Crystal, Space group, System, Theory, Remark, Result
TaWCo6, P-6m2, -0.75% biaxial strain in the (11-20) plane, PET-OMat-S (machine-learned potential), -, E_strain 1.945 meV per atom; mean in-plane stress σ_∥ (positive = tensile) -3.563 GPa
WMoN2, P-3m1, +1% biaxial strain in the (0001) plane, MACE-MPA-0 (machine-learned potential), -, E_strain 5.578 meV per atom; mean in-plane stress σ_∥ (positive = tensile) 8.675 GPa
LiAuS, Fddd, +3% biaxial strain in the (100) plane, DFT (PBE), -, E_strain 5.459 meV per atom; mean in-plane stress σ_∥ (positive = tensile) 1.565 GPa
MnCoSn2O6, R3, "+3% biaxial strain in the (0001) plane, other dimensions held", CHGNet 0.3.0 (machine-learned potential), not the ground state, E_strain 17.76 meV per atom; mean in-plane stress σ_∥ (positive = tensile) 8.449 GPa
Sr3HfTi2O9, P4/mmm, +6.75% shear strain between [100] and [001], MACE-MPA-0 (machine-learned potential), "doubtful: the cells may differ in a second way, such as a distortion that only some of them made, so their differences needn't come from the stated change", E_strain 16.28 meV per atom
CdGa2SnO6, P-3m1, "+2% biaxial strain in the (0001) plane, other dimensions held", PBE+D3(BJ), -, E_strain 9.539 meV per atom; mean in-plane stress σ_∥ (positive = tensile) 6.145 GPa
Sc4Mn7Al, P-3m1, -3% uniaxial strain along [11-20], PET-OMAD-S (machine-learned potential), -, E_strain 5.356 meV per atom; uniaxial normal stress (compression negative) -4.191 GPa
In4Al2P3Sb3, Cm, +3.6% uniaxial strain along [100], r2SCAN meta-GGA, -, E_strain 8.496 meV per atom; uniaxial normal stress (compression negative) 2.712 GPa
Ti7NbC4, R3m, -2.4% biaxial strain in the (10-10) plane, PET-MAD-S 1.6 (machine-learned potential), -, E_strain 13.34 meV per atom; mean in-plane stress σ_∥ (positive = tensile) -7.189 GPa
GdVO4 (gadolinium vanadate), I41/amd, -2% biaxial strain in the (110) plane, PET-OMat-S (machine-learned potential), -, E_strain 6.292 meV per atom; mean in-plane stress σ_∥ (positive = tensile) -3.554 GPa
NbMn2Al, Fm-3m, -0.5% biaxial strain in the (001) plane, SevenNet-0 (machine-learned potential), -, E_strain 0.681 meV per atom; mean in-plane stress σ_∥ (positive = tensile) -1.601 GPa
Ag2CuIn, P3m1, +0.75% biaxial strain in the (0001) plane, DFT (PBEsol), -, E_strain 0.561 meV per atom; mean in-plane stress σ_∥ (positive = tensile) 0.925 GPa